Relaxed structures from a DFT study of WF6 adsorbed on fluorinated wurtzite ZnO(0001), with 5.6 bridging F per nm²

They can include metastable forms and reference structures, such as a clean host or a free molecule. Learned potentials proposed many of the starting structures, and made any amorphous part.

A slab (F12H6O48WZn48), relaxed in r2SCAN+rVV10 with the first 54 atoms held:
115
Lattice="11.174 0 0 -5.587 9.677 0 0 0 32" pbc="T T F"
H 0.863 1.576 5
H 6.45 1.576 5
H 0.863 4.802 5
H 6.45 4.801 5
H 0.863 8.027 5
H 6.45 8.027 5
O 0.86 1.577 5.964
O 6.447 1.577 5.964
O 3.672 3.197 5.997
O 9.259 3.197 5.997
O 0.86 4.803 5.964
O 6.447 4.803 5.964
O -1.915 6.423 5.997
O 3.672 6.423 5.997
O 0.86 8.028 5.964
O 6.447 8.029 5.964
O -1.915 9.648 5.997
O 3.672 9.649 5.997
Zn 4.475 1.585 6.592
Zn 10.062 1.585 6.592
Zn 1.898 3.19 6.626
Zn 7.486 3.19 6.626
Zn -1.112 4.81 6.592
Zn 4.475 4.81 6.592
Zn -3.688 6.416 6.626
Zn 1.899 6.416 6.626
Zn -1.112 8.036 6.592
Zn 4.475 8.036 6.592
Zn -3.688 9.642 6.626
Zn 1.898 9.642 6.626
O 4.606 1.587 8.586
O 10.193 1.587 8.586
O 1.752 3.179 8.559
O 7.339 3.179 8.559
O -0.981 4.812 8.586
O 4.606 4.812 8.586
O 1.752 6.405 8.559
O 7.339 6.405 8.559
O -0.981 8.038 8.586
O 4.606 8.038 8.586
O -3.836 9.63 8.559
O 1.752 9.63 8.559
Zn 3.638 3.2 9.166
Zn 9.225 3.2 9.166
Zn -1.949 6.425 9.166
Zn 3.638 6.425 9.166
Zn -1.949 9.651 9.166
Zn 3.638 9.651 9.166
Zn 0.864 1.565 9.272
Zn 6.451 1.565 9.272
Zn 0.864 4.791 9.272
Zn 6.451 4.79 9.272
Zn 0.864 8.016 9.272
Zn 6.451 8.016 9.272
O 3.595 3.174 11.137
O 9.178 3.194 11.118
O -1.992 6.44 11.137
O 3.59 6.42 11.118
O 3.575 9.645 11.121
O 0.872 1.58 11.228
O 6.469 1.589 11.232
O 0.891 4.782 11.221
O 6.478 4.821 11.221
O 0.882 8.014 11.232
O 6.459 8.023 11.228
O -1.989 9.645 11.155
Zn 4.57 1.582 11.734
Zn 10.13 1.576 11.692
Zn -1.027 4.81 11.665
Zn 4.56 4.804 11.664
Zn -1.017 8.032 11.735
Zn 4.543 8.038 11.692
Zn 7.377 3.211 11.927
Zn 1.79 6.393 11.927
Zn -3.826 9.64 11.92
Zn 1.772 9.64 11.944
Zn 1.788 3.179 11.96
Zn 7.375 6.424 11.96
O 10.075 1.565 13.619
O -1.051 4.801 13.582
O 4.536 4.812 13.582
O 4.488 8.048 13.619
O 4.589 1.557 13.696
O -0.998 8.056 13.697
O 7.407 3.269 13.92
O 1.82 6.34 13.921
O -3.821 9.643 13.925
O 1.741 9.643 13.928
O 1.821 3.153 13.961
O 7.408 6.455 13.961
Zn -1.929 9.645 14.216
Zn 3.733 3.207 14.323
Zn 9.308 3.204 14.294
Zn -1.854 6.406 14.323
Zn 3.721 6.41 14.294
Zn 3.654 9.645 14.341
Zn 0.656 1.567 14.539
Zn 6.378 1.683 14.508
Zn 0.686 4.756 14.54
Zn 6.273 4.854 14.54
Zn 0.79 7.926 14.51
Zn 6.243 8.043 14.539
F -0.286 3.167 15.619
F 5.281 3.337 15.623
F -0.305 6.278 15.623
F 5.301 6.447 15.619
F 5.29 9.645 15.626
F -0.7 9.649 16.029
F 6.957 1.23 16.452
F 1.366 8.386 16.455
W 0.466 9.649 17.666
F 5.024 1.474 17.886
F -0.567 8.151 17.889
F 2.197 9.648 18.282
F 0.233 9.652 19.5

A slab (F12H6O48WZn48), relaxed in r2SCAN+rVV10 with the first 54 atoms held:
115
Lattice="11.174 0 0 -5.587 9.677 0 0 0 32" pbc="T T F"
H 0.863 1.576 5
H 6.45 1.576 5
H 0.863 4.802 5
H 6.45 4.801 5
H 0.863 8.027 5
H 6.45 8.027 5
O 0.86 1.577 5.964
O 6.447 1.577 5.964
O 3.672 3.197 5.997
O 9.259 3.197 5.997
O 0.86 4.803 5.964
O 6.447 4.803 5.964
O -1.915 6.423 5.997
O 3.672 6.423 5.997
O 0.86 8.028 5.964
O 6.447 8.029 5.964
O -1.915 9.648 5.997
O 3.672 9.649 5.997
Zn 4.475 1.585 6.592
Zn 10.062 1.585 6.592
Zn 1.898 3.19 6.626
Zn 7.486 3.19 6.626
Zn -1.112 4.81 6.592
Zn 4.475 4.81 6.592
Zn -3.688 6.416 6.626
Zn 1.899 6.416 6.626
Zn -1.112 8.036 6.592
Zn 4.475 8.036 6.592
Zn -3.688 9.642 6.626
Zn 1.898 9.642 6.626
O 4.606 1.587 8.586
O 10.193 1.587 8.586
O 1.752 3.179 8.559
O 7.339 3.179 8.559
O -0.981 4.812 8.586
O 4.606 4.812 8.586
O 1.752 6.405 8.559
O 7.339 6.405 8.559
O -0.981 8.038 8.586
O 4.606 8.038 8.586
O -3.836 9.63 8.559
O 1.752 9.63 8.559
Zn 3.638 3.2 9.166
Zn 9.225 3.2 9.166
Zn -1.949 6.425 9.166
Zn 3.638 6.425 9.166
Zn -1.949 9.651 9.166
Zn 3.638 9.651 9.166
Zn 0.864 1.565 9.272
Zn 6.451 1.565 9.272
Zn 0.864 4.791 9.272
Zn 6.451 4.79 9.272
Zn 0.864 8.016 9.272
Zn 6.451 8.016 9.272
O 3.596 3.172 11.137
O 9.18 3.192 11.119
O -1.991 6.438 11.137
O 3.592 6.418 11.119
O 3.575 9.643 11.122
O 0.873 1.578 11.228
O 6.47 1.587 11.232
O 0.893 4.781 11.221
O 6.48 4.819 11.221
O 0.883 8.013 11.233
O 6.46 8.022 11.228
O -1.988 9.643 11.156
Zn 4.571 1.579 11.736
Zn 10.131 1.574 11.692
Zn -1.026 4.808 11.665
Zn 4.561 4.802 11.665
Zn -1.016 8.031 11.736
Zn 4.544 8.036 11.692
Zn 7.378 3.209 11.927
Zn 1.791 6.391 11.927
Zn -3.825 9.639 11.921
Zn 1.773 9.639 11.945
Zn 1.789 3.178 11.96
Zn 7.376 6.423 11.96
O 10.077 1.562 13.618
O -1.049 4.799 13.584
O 4.538 4.809 13.584
O 4.49 8.046 13.618
O 4.59 1.554 13.697
O -0.997 8.054 13.698
O 7.41 3.266 13.92
O 1.823 6.338 13.921
O -3.82 9.64 13.926
O 1.742 9.64 13.929
O 1.823 3.151 13.962
O 7.41 6.452 13.962
Zn -1.928 9.643 14.219
Zn 3.735 3.204 14.324
Zn 9.311 3.2 14.294
Zn -1.852 6.404 14.324
Zn 3.724 6.407 14.294
Zn 3.655 9.642 14.341
Zn 0.658 1.564 14.54
Zn 6.379 1.682 14.511
Zn 0.689 4.753 14.541
Zn 6.276 4.851 14.54
Zn 0.792 7.922 14.511
Zn 6.245 8.041 14.54
F -0.284 3.163 15.62
F 5.287 3.331 15.623
F -0.3 6.277 15.623
F 5.303 6.445 15.62
F 5.29 9.643 15.627
F -0.709 9.645 16.045
F 6.953 1.225 16.453
F 1.363 8.382 16.455
W 0.47 9.644 17.673
F 5.032 1.47 17.903
F -0.561 8.145 17.904
F 2.205 9.643 18.277
F 0.252 9.644 19.509

A slab (F12H6O48WZn48), relaxed in r2SCAN+rVV10 with the first 54 atoms held:
115
Lattice="11.174 0 0 -5.587 9.677 0 0 0 32" pbc="T T F"
H 0.863 1.576 5
H 6.45 1.576 5
H 0.863 4.802 5
H 6.45 4.801 5
H 0.863 8.027 5
H 6.45 8.027 5
O 0.86 1.577 5.964
O 6.447 1.577 5.964
O 3.672 3.197 5.997
O 9.259 3.197 5.997
O 0.86 4.803 5.964
O 6.447 4.803 5.964
O -1.915 6.423 5.997
O 3.672 6.423 5.997
O 0.86 8.028 5.964
O 6.447 8.029 5.964
O -1.915 9.648 5.997
O 3.672 9.649 5.997
Zn 4.475 1.585 6.592
Zn 10.062 1.585 6.592
Zn 1.898 3.19 6.626
Zn 7.486 3.19 6.626
Zn -1.112 4.81 6.592
Zn 4.475 4.81 6.592
Zn -3.688 6.416 6.626
Zn 1.899 6.416 6.626
Zn -1.112 8.036 6.592
Zn 4.475 8.036 6.592
Zn -3.688 9.642 6.626
Zn 1.898 9.642 6.626
O 4.606 1.587 8.586
O 10.193 1.587 8.586
O 1.752 3.179 8.559
O 7.339 3.179 8.559
O -0.981 4.812 8.586
O 4.606 4.812 8.586
O 1.752 6.405 8.559
O 7.339 6.405 8.559
O -0.981 8.038 8.586
O 4.606 8.038 8.586
O -3.836 9.63 8.559
O 1.752 9.63 8.559
Zn 3.638 3.2 9.166
Zn 9.225 3.2 9.166
Zn -1.949 6.425 9.166
Zn 3.638 6.425 9.166
Zn -1.949 9.651 9.166
Zn 3.638 9.651 9.166
Zn 0.864 1.565 9.272
Zn 6.451 1.565 9.272
Zn 0.864 4.791 9.272
Zn 6.451 4.79 9.272
Zn 0.864 8.016 9.272
Zn 6.451 8.016 9.272
O 3.627 3.175 11.129
O 9.195 3.161 11.128
O -2.003 6.399 11.144
O -1.965 9.646 11.133
O 3.624 9.65 11.136
O 0.903 1.61 11.228
O 6.45 1.59 11.204
O 0.855 4.813 11.228
O 6.48 4.809 11.216
O 3.602 6.452 11.151
O 0.853 7.995 11.203
O 6.443 8.015 11.258
Zn 10.166 1.582 11.746
Zn 4.568 4.812 11.668
Zn -1.039 8.013 11.723
Zn 4.577 1.572 11.792
Zn -1.054 4.776 11.757
Zn 4.539 8.056 11.816
Zn -3.796 9.644 11.764
Zn 1.762 9.633 11.833
Zn 1.823 3.239 11.908
Zn 7.381 3.182 11.927
Zn 1.778 6.415 11.934
Zn 7.373 6.398 11.96
O 4.539 4.821 13.59
O -1.111 7.994 13.65
O 4.562 1.536 13.729
O 10.287 1.503 13.685
O -1.135 4.699 13.688
F 1.829 0.04 13.8
O 4.49 8.112 13.795
O 1.717 9.556 13.752
O 7.378 3.197 13.873
O 1.895 3.336 13.888
O 1.781 6.409 13.934
O 7.365 6.385 13.979
Zn 9.134 0.069 14.325
Zn 3.788 3.19 14.346
Zn 3.668 6.386 14.307
Zn -1.883 6.363 14.351
Zn 0.789 1.88 14.5
Zn 9.251 3.041 14.499
Zn 6.279 4.709 14.519
Zn 0.706 8.009 14.502
Zn -1.675 9.611 14.507
Zn 0.65 4.848 14.55
Zn 6.463 1.541 14.671
Zn 6.181 7.738 14.678
F -0.284 6.391 15.643
F 8.426 1.454 15.654
F 5.345 3.222 15.664
F -0.18 3.26 15.698
F 5.192 6.247 15.703
F -0.006 9.588 15.711
F 2.013 1.425 16.141
F -2.596 8.667 16.151
O -5.072 8.995 16.218
W -3.861 9.579 17.347
F 3.329 0.531 18.074
F 0.676 0.961 18.391
F -3.868 8.157 18.488

A slab (F6H6O48Zn48), relaxed in r2SCAN+rVV10 with the first 54 atoms held:
108
Lattice="11.174 0 0 -5.587 9.677 0 0 0 28" pbc="T T F"
H 0.863 1.576 5
H 6.45 1.576 5
H 0.863 4.802 5
H 6.45 4.801 5
H 0.863 8.027 5
H 6.45 8.027 5
O 0.86 1.577 5.964
O 6.447 1.577 5.964
O 3.672 3.197 5.997
O 9.259 3.197 5.997
O 0.86 4.803 5.964
O 6.447 4.803 5.964
O -1.915 6.423 5.997
O 3.672 6.423 5.997
O 0.86 8.028 5.964
O 6.447 8.029 5.964
O -1.915 9.648 5.997
O 3.672 9.649 5.997
Zn 4.475 1.585 6.592
Zn 10.062 1.585 6.592
Zn 1.898 3.19 6.626
Zn 7.486 3.19 6.626
Zn -1.112 4.81 6.592
Zn 4.475 4.81 6.592
Zn -3.688 6.416 6.626
Zn 1.899 6.416 6.626
Zn -1.112 8.036 6.592
Zn 4.475 8.036 6.592
Zn -3.688 9.642 6.626
Zn 1.898 9.642 6.626
O 4.606 1.587 8.586
O 10.193 1.587 8.586
O 1.752 3.179 8.559
O 7.339 3.179 8.559
O -0.981 4.812 8.586
O 4.606 4.812 8.586
O 1.752 6.405 8.559
O 7.339 6.405 8.559
O -0.981 8.038 8.586
O 4.606 8.038 8.586
O -3.836 9.63 8.559
O 1.752 9.63 8.559
Zn 3.638 3.2 9.166
Zn 9.225 3.2 9.166
Zn -1.949 6.425 9.166
Zn 3.638 6.425 9.166
Zn -1.949 9.651 9.166
Zn 3.638 9.651 9.166
Zn 0.864 1.565 9.272
Zn 6.451 1.565 9.272
Zn 0.864 4.791 9.272
Zn 6.451 4.79 9.272
Zn 0.864 8.016 9.272
Zn 6.451 8.016 9.272
O 3.626 3.17 11.143
O 9.197 3.205 11.108
O -1.99 6.408 11.146
O 3.606 6.432 11.131
O 3.568 9.654 11.125
O 0.867 1.595 11.208
O 6.496 1.577 11.229
O 0.872 4.762 11.233
O 6.47 4.846 11.207
O 0.887 8 11.234
O 6.426 8.016 11.227
O -1.982 9.664 11.166
Zn 4.618 1.595 11.749
Zn 10.124 1.585 11.712
Zn 4.569 4.812 11.682
Zn -1.022 8.014 11.672
Zn -1.036 4.784 11.765
Zn 4.519 8.068 11.763
Zn 1.811 3.165 11.948
Zn 7.393 3.233 11.885
Zn 1.799 6.364 11.895
Zn -3.866 9.643 11.856
Zn 7.372 6.434 11.965
Zn 1.782 9.627 11.971
O 10.133 1.592 13.616
O 4.544 4.811 13.608
O -1.047 8.062 13.64
O 4.701 1.519 13.742
O -1.067 4.775 13.705
O 4.413 8.127 13.698
O 7.402 3.38 13.819
O -3.843 9.651 13.849
O 1.91 3.111 13.933
O 1.823 6.266 13.898
O 7.403 6.52 13.961
O 1.678 9.545 13.956
Zn -1.972 9.674 13.968
Zn 3.818 3.17 14.329
Zn -1.859 6.419 14.332
Zn 3.729 6.425 14.284
Zn 0.77 7.864 14.36
Zn 9.211 0.102 14.51
Zn 0.695 1.575 14.528
Zn 9.268 3.127 14.472
Zn 0.733 4.687 14.503
Zn 6.304 4.886 14.508
Zn 6.215 8.081 14.544
Zn 6.555 1.731 14.55
F 5.389 3.227 15.642
F 5.305 6.425 15.623
F -0.244 6.57 15.627
F 8.294 1.635 15.665
F -0.119 3.204 15.659
F 5.422 9.659 15.67
